First-principles data

- Y2Sc2BBr5 (C2/m), Cl-on-Br substitution (next to 3 Sc and 1 Y), substitution level 1/15: DFT-HSE06 substitutional energy -0.42 eV
- hafnium tantalum nitride (HfTaN) (P4/nmm), Zr-on-Ta substitution, substitution level 1/8: DFT-PBEsol substitutional energy 0.33 eV